Simulation summary

Al1 As1 in F-43m, No. 216, in shear on (001) along [110], other stresses relaxed / r2SCAN (remark: this method missed its lab check) / ideal shear strength (first peak of the true stress) 13.3 GPa / ratio of the ideal strength to the shear modulus 0.228
BN in P63/mmc, layered hexagonal structure, in shear on (10-10) along [-12-10], other stresses relaxed / rev-vdW-DF2 (remark: the same calculation in r2SCAN+rVV10 missed its lab check; in r2SCAN+rVV10 an instability sets in before the peak) / ideal shear strength (first peak of the true stress) 90.4 GPa
Cu1 Pd1 in Pm-3m, No. 221, in shear on (110) along [1-11], other stresses relaxed / RPBE (remark: the same calculation in r2SCAN missed its lab check; so low a stress is rough, and there may be a later peak; in r2SCAN an instability sets in before the peak) / ideal shear strength (first peak of the true stress) 1.06 GPa
BAs in F-43m, in shear on (110) along [001], other stresses relaxed / PBEsol (remark: the same calculation in r2SCAN missed its lab check) / ideal shear strength (first peak of the true stress) 31.1 GPa
Cu6 Sn5 in C2/c, No. 15, η′-phase structure, axes b < c < a, β = 98°, in shear on (110) along [1-10], other stresses relaxed / PBEsol (remark: the same calculation in r2SCAN missed its lab check; earlier instabilities weren't tested) / ideal shear strength (first peak of the true stress) 5.61 GPa
Ga1 Sb1 in F-43m, No. 216, under a constant hydrostatic pressure of 4 GPa, in shear on (111) along [11-2], other stresses relaxed, stress and strain counted from the hydrostatic state / HSE06 on r2SCAN geometries (remark: not checked against measurements; a rough estimate, from a coarse k-mesh) / ideal shear strength (estimated at r2SCAN's peak strain) 4.40 GPa
C1 Si1 in F-43m, No. 216, in shear on (001) along [100], other stresses relaxed / RPBE (remark: the same calculation in r2SCAN missed its lab check; the crystal gives way abruptly) / ideal shear strength (first peak of the true stress) 59.4 GPa
F2 Mg1 in P42/mnm, No. 136, rutile-type structure, in shear on (110) along [001], other stresses relaxed / r2SCAN (remark: this method missed its lab check) / ideal shear strength (first peak of the true stress) 11.0 GPa / ratio of the ideal strength to the shear modulus 0.187